First-principles data

tetragonal Ca2GeSiN4 in #82 by DFT (r2SCAN) => shear modulus 71.0 GPa, Young's modulus 182 GPa, Poisson ratio 0.28, density 3.92 g/cm³, hydrostatic bulk modulus 124 GPa, universal anisotropy index 2.3
orthorhombic KGaSnTe3 in #63 by r²SCAN+rVV10 => states at Fermi level with spin-orbit coupling 0.06 per eV per atom